Simulation summary

formula; functional; remark; shortest bond from adsorbate Ru to surface Ru [Å]; shortest C-Ru distance (adsorbate C, surface Ru) [Å]; maximum Ru-C bond length within the adsorbate [Å]; maximum C-H bond length within the adsorbate [Å]; C-O bond length of the adsorbed species [Å]
Ru(CH3)(CO)/Ru(0001); rev-vdW-DF2; some starts fell apart, so it may be short-lived; 2.37; 1.99; 2.07; 1.11; 1.19